Crystal; Space group; System; Method; Result
MnAg2Au8; C2/m; -; r2SCAN meta-GGA; magnetic moment at the Mn site 4.34 μ_B
La4IrSe2S; P2/m; -; r2SCAN+rVV10; N(EF) with SOC 0.58 per eV per atom
Na3U2HfN6; C2/m; -; r2SCAN meta-GGA; "N 2p orbital occupancy per atom 3.9; centre of gravity of the occupied N 2p states with respect to the Fermi energy -3.21 eV"
Sr2ZnGa2; C2/m; -; r2SCAN meta-GGA; maximum ρλ over the transport axes 37.2 ×10⁻¹⁶ Ω m²
Sr6Pt2In; Immm; -; r2SCAN meta-GGA; theoretical electronic band gap Eg with SOC included 0.00 eV
HoPdSn; Pnma; -; r2SCAN meta-GGA; "C_abs/V of a small sphere in water (400–700 nm) 18 μm²/μm³; C_abs/V of a small sphere in water (700–1350 nm) 7.4 μm²/μm³"
Cd4TeS3; R3m; -; r2SCAN+rVV10; bulk modulus 56 GPa
MnRhGeO6; P42nm; -; r2SCAN+U; "average spin moment per Mn atom including induced moments 3 μ_B; average spin moment per Rh atom including induced moments 1 μ_B"
BaCoSi2; R-3m; -; r2SCAN meta-GGA; "lightness (L*) 67; CIE 1976 a* coordinate 2; CIELAB yellow-blue coordinate b* 6; CIE 1976 a,b chroma 6"
CsTlSiSe2S; C2/m; -; r2SCAN+rVV10; splitting of the top two valence bands 0.04 eV
Ca2MgPtO6; P21/c; -; r2SCAN meta-GGA; "shortest Pt–O bond length 1.95 angstrom; shortest Mg–O bond length 2.03 angstrom; shortest Ca–O bond length 2.32 angstrom"
Ti2Mn3Si; P63/mmc; -; r2SCAN meta-GGA; "main component Vzz of the EFG tensor at Ti -1.25 ×10²¹ V/m²; EFG asymmetry (Ti) 0.51; modulus of the titanium nuclear quadrupole coupling e²Qq/h 7.44 MHz; Ti NQR frequency ν_NQR (highest line) 1.55 MHz; main component Vzz of the EFG tensor at Mn -4.28 ×10²¹ V/m²; EFG asymmetry (Mn) 0.24"
La8In3Sn; Pmmn; 119Sn nuclear gamma resonance (NGR) spectrum; r2SCAN meta-GGA; average Mössbauer isomer shift (IS) referenced to CaSnO3 or SnO2 1.85 mm/s
RbNiRuCl6; P312; -; r2SCAN+U+rVV10 shifted to the HSE06 gap; "n∞ 1.84; optical dielectric constant 3.39; index of refraction n for 589 nm light 1.94; Δn(λ → ∞) 0.091; refractive-index anisotropy at 589 nm 0.163; direct absorption onset at α = 1 μm⁻¹ 2.22 eV"
Zr6NbZn; Fmmm; -; r2SCAN meta-GGA; "lightness (L*) 82; CIE 1976 a* coordinate 1; CIELAB yellow-blue coordinate b* 3; CIE 1976 a,b chroma 3"
SrAg2Al5; Immm; -; r2SCAN meta-GGA; "C11 136 GPa; C12 46.5 GPa; C13 33.4 GPa; C22 146 GPa; C23 50.8 GPa; C33 145 GPa"